Crystal; Symmetry; Case; Theory; Result
HfGe; Cmcm, No. 63; spin-orbit: if heavy; Eliashberg theory (on r²SCAN's linear response, with PBEsol's spin-orbit correction); "isotropic Eliashberg Tc 0.0 K; Tc (anisotropic Eliashberg, r2SCAN, any SOC correction included) 0.0 K; dimensionless e-ph coupling constant 0.29; ω_log (r2SCAN, with any SOC correction) 13.4 meV; electronic heat capacity coefficient calculated with r2SCAN, after any correction for spin-orbit interaction 1.58 mJ/(mol K²); λ × mean-squared phonon energy from r2SCAN (SOC correction included, if any) 83 meV²"
Y₃InN; Pm-3m, No. 221; -; isotropic Eliashberg theory in r²SCAN; isotropic Eliashberg Tc 0.0 K